Calculated properties

MgAg4Ge in P-6m2 was studied in SevenNet-l3i5 (machine-learned potential), where its formation energy equals -0.01 eV per atom.

Within PET-OMAD-S+D3(BJ) (machine-learned potential), Bi2Mg2Sr in P-3m1 (ε_[11-20] = +1.2%, uniaxial) is found to have an energy relative to the unstrained cell of 0.683 meV/atom and a uniaxial stress, positive in tension of 0.637 GPa.

An isolated sheet of MoNbS4 was studied in PBE (remark: doubtful: the gap is so narrow that the bands may be crossed or inverted), where its calculated band gap equals 0.06 eV.

Within PBE, alpha-Sn in Fd-3m (-1.6% uniaxial strain along [001]) is found to have a density of states within about 0.2 eV of the Fermi level of 0.085 states/eV per atom.